Computed values

GaVO4 (gallium orthovanadate) [Pnc2, orthorhombic] was studied in GGA-PBEsol, where its elastic Debye temperature equals 554.1 K. Ag7Pt [C2/m, monoclinic] was studied in GGA-PBEsol, where its elastic Debye temperature equals 238.5 K. Within PET-OMat-S (machine-learned potential), beta-nickel monoaluminide is found to have an elastic Debye temperature of 511.4 K. Within GGA-PBEsol, hexagonal diamond Si [P63/mmc] is found to have an elastic Debye temperature of 619.0 K. When Si (Fd-3m) is measured, the Debye temperature is 645 K (single crystal, 280 K). Within GGA-PBEsol, TaW2Ti4Nb2 [C2/m, monoclinic] is found to have an elastic Debye temperature of 307.2 K. Within GGA-PBEsol, Ca2Pd2Zn [Immm, orthorhombic] is found to have an elastic Debye temperature of 277.0 K. Within MACE-MPA-0 (machine-learned potential), NaCuS [Cmcm, orthorhombic] is found to have an elastic Debye temperature of 284.6 K. SmAgGe [Cmc2_1, orthorhombic] was studied in PET-OMat-S (machine-learned potential), where its elastic Debye temperature equals 264.7 K.